First-principles data

amorphous InGaZnO4 (cooled at 3 K/ps), O atom (bonded to 2 In, 1 Ga and 1 Zn; 3.60 Å from the defect) at an O vacancy (charge 0; the missing O was bonded to 3 In and 1 Zn; nearest metals Zn at 1.7 Å, In at 1.8 Å, In at 2.6 Å, In at 3.1 Å and In at 3.3 Å) by r²SCAN (remark: such values missed their lab check; a learned potential made the glass) => ¹⁷O quadrupole coupling constant (C_Q) 1.58 MHz, quadrupole asymmetry parameter η 0.80
amorphous InGaZnO_x (In/Ga/Zn molar ratio 2/1/1), O atom (bonded to 3 In at 2.05 to 2.17 Å), defect-free quenched configuration #2 by HSE06 on r2SCAN geometries (remark: such values missed their lab check; a learned potential made the glass) => ¹⁷O quadrupole coupling constant (C_Q) -2.43 MHz
amorphous In-Ga-Zn oxide (In:Ga:Zn = 1:3:2), O atom (bonded to 2 Ga and 1 Zn at 1.85 to 1.88 Å), defect-free, quenched sample 2 by HSE06 on r2SCAN geometries (remark: such values missed their lab check; a learned potential made the glass) => ¹⁷O quadrupole coupling constant (C_Q) 5.47 MHz
amorphous InGaZnO_x (In/Ga/Zn molar ratio 4/2/3), O atom (bonded to 3 In and 1 Zn; 3.03 Å from the defect) at an O vacancy holding one H (charge +1; as H on metal; the missing O was bonded to 1 In, 1 Ga and 2 Zn; nearest metals Zn at 1.9 Å, Zn at 2.0 Å, Ga at 2.9 Å, Ga at 3.0 Å and In at 3.7 Å) by LAK on r2SCAN geometries (remark: such values missed their lab check; a learned potential made the glass; includes a lasting rearrangement of the glass) => ¹⁷O quadrupole coupling constant (C_Q) 2.51 MHz
amorphous In-Zn mixed oxide with a molar In-to-Zn ratio of 1:2, O atom (bonded to 1 In and 2 Zn at 1.95 to 2.05 Å), defect-free quenched configuration #2 by r²SCAN (remark: such values missed their lab check; a learned potential made the glass) => ¹⁷O quadrupole coupling constant (C_Q) 2.40 MHz, quadrupole asymmetry parameter η 0.77
amorphous InGaZnO_x (In/Ga/Zn molar ratio 1/3/6), O atom (bonded to 1 In and 3 Zn; to 2 In and 2 Zn without the defect; 3.64 Å from the defect) at interstitial H (charge -1; as a hydroxyl; nearest metals Zn at 2.4 Å, Zn at 2.5 Å, Zn at 2.6 Å, Ga at 2.6 Å and Zn at 3.0 Å) by LAK on r2SCAN geometries (remark: such values missed their lab check; a learned potential made the glass; metals trap two of the electrons, and in HSE06 such forms are almost never as stable as charge +1; includes a lasting rearrangement of the glass) => ¹⁷O quadrupole coupling constant (C_Q) 2.40 MHz
amorphous form of Ga2O3, O atom (bonded to 3 Ga; 2.96 Å from the defect) at an O vacancy (charge +2; the missing O was bonded to 3 Ga; nearest metals Ga at 2.1 Å, Ga at 2.1 Å, Ga at 2.3 Å, Ga at 2.7 Å and Ga at 3.1 Å) by HSE06 on r2SCAN geometries (remark: such values missed their lab check; a learned potential made the glass) => ¹⁷O quadrupole coupling constant (C_Q) 6.23 MHz
amorphous InGaZnO_x (In/Ga/Zn molar ratio 2/2/1), O atom (bonded to 2 In and 1 Ga; 3.20 Å from the defect) at interstitial H (charge -1; as H on metal; nearest metals Ga at 1.6 Å, In at 2.5 Å, Zn at 3.3 Å, Zn at 3.3 Å and In at 3.3 Å) by r²SCAN (remark: such values missed their lab check; a learned potential made the glass; usually not the lowest form at this charge) => ¹⁷O quadrupole coupling constant (C_Q) 6.06 MHz, quadrupole asymmetry parameter η 0.36
amorphous InGaZnO_x (In/Ga/Zn molar ratio 1/1/2), O atom (bonded to 3 In and 1 Zn; 3.81 Å from the defect) at an O vacancy holding one H (charge +1; as H on metal; the missing O was bonded to 1 In, 1 Ga and 1 Zn; nearest metals Ga at 1.6 Å, In at 2.1 Å, Zn at 2.4 Å, Zn at 3.2 Å and Zn at 3.3 Å) by LAK on r2SCAN geometries (remark: such values missed their lab check; a learned potential made the glass) => ¹⁷O quadrupole coupling constant (C_Q) 2.81 MHz
amorphous Ga-Zn oxide (Ga:Zn = 1:1), O atom (bonded to 1 Ga and 2 Zn; 3.12 Å from the defect) at an O vacancy holding two H (charge 0; as two H on metals; the missing O was bonded to 2 Ga and 1 Zn; nearest metals Ga at 1.8 Å, Zn at 1.9 Å, Ga at 2.2 Å, Zn at 3.2 Å and Ga at 3.2 Å) by LAK on r2SCAN geometries (remark: such values missed their lab check; a learned potential made the glass) => ¹⁷O quadrupole coupling constant (C_Q) 4.90 MHz
amorphous InGaZnO_x (In/Ga/Zn molar ratio 5/1/3), O atom (bonded to 3 In and 1 Zn; 3.60 Å from the defect) at interstitial H (charge -1; as a hydroxyl; nearest metals Zn at 2.6 Å, In at 2.6 Å, Zn at 3.0 Å, In at 3.0 Å and In at 3.2 Å) by r²SCAN (remark: such values missed their lab check; a learned potential made the glass; it may ionize in a larger cell; metals trap two of the electrons, and in HSE06 such forms are almost never as stable as charge +1; includes a lasting rearrangement of the glass) => ¹⁷O quadrupole coupling constant (C_Q) 2.50 MHz, quadrupole asymmetry parameter η 0.59
amorphous InGaZnO_x (In/Ga/Zn molar ratio 3/2/1), O atom (bonded to 3 In and 1 Zn at 2.04 to 2.23 Å), defect-free quenched configuration #1 by r2SCAN with semicore states (remark: such values missed their lab check; a learned potential made the glass) => ¹⁷O quadrupole coupling constant (C_Q) 1.27 MHz
amorphous In-Zn oxide (In:Zn = 1:3), O atom (neighbours Zn at 2.03 Å (which has 5 O), In at 2.04 Å (5 O), Zn at 2.05 Å (4 O), Zn at 2.11 Å (4 O); 2.87 Å from the defect) at interstitial H (charge -1; as H on metal; nearest metals Zn at 1.7 Å, Zn at 1.8 Å, In at 2.7 Å, Zn at 2.7 Å and Zn at 2.9 Å) by HSE06 on r2SCAN geometries (remark: such values missed their lab check; a learned potential made the glass; usually not the lowest form at this charge; the sign means little, as η is near 1) => ¹⁷O quadrupole coupling constant (C_Q) 2.31 MHz, quadrupole asymmetry parameter η 1
amorphous In-Ga mixed oxide with a molar In-to-Ga ratio of 3:1, O atom (bonded to 3 In; 3.06 Å from the defect) at an O vacancy (charge +2; the missing O was bonded to 4 In; nearest metals In at 2.0 Å, In at 2.2 Å, In at 2.3 Å, In at 3.0 Å and Ga at 3.2 Å) by LAK on r2SCAN geometries (remark: such values missed their lab check; a learned potential made the glass; the sign means little, as η is near 1) => ¹⁷O quadrupole coupling constant (C_Q) 3.80 MHz
amorphous InGaZnO_x (In/Ga/Zn molar ratio 1/2/1), O atom (neighbours Ga at 1.84 Å (which has 4 O), Ga at 1.89 Å (4 O), In at 2.17 Å (5 O); 2.66 Å from the defect) at an O vacancy (charge 0; the missing O was bonded to 3 Ga; nearest metals Ga at 1.6 Å, Ga at 1.6 Å, Ga at 2.4 Å, Ga at 3.2 Å and Zn at 3.4 Å) by r²SCAN (remark: such values missed their lab check; a learned potential made the glass) => ¹⁷O quadrupole coupling constant (C_Q) 6.24 MHz, quadrupole asymmetry parameter η 0.38
amorphous form of In2O3, O atom (bonded to 4 In; to 3 In without the defect; 3.45 Å from the defect) at interstitial H (charge -1; as a hydroxyl; nearest metals In at 2.6 Å, In at 2.7 Å, In at 2.7 Å, In at 3.2 Å and In at 3.2 Å) by r²SCAN (remark: such values missed their lab check; a learned potential made the glass; it may ionize in a larger cell; metals trap two of the electrons, and in HSE06 such forms are almost never as stable as charge +1; includes a lasting rearrangement of the glass) => ¹⁷O quadrupole coupling constant (C_Q) 4.96 MHz, quadrupole asymmetry parameter η 0.45